| formula | space group | method | refractive index for 589 nm light polarised parallel to the a-axis | index of refraction for b-polarized light (589 nm) | c-axis refractive index at 589 nm |
|---|---|---|---|---|---|
| Br5 Cs2 Rb1 Sr1 | Immm | r2SCAN+rVV10 shifted to the HSE06 gap | 1.65 | 1.64 | 1.66 |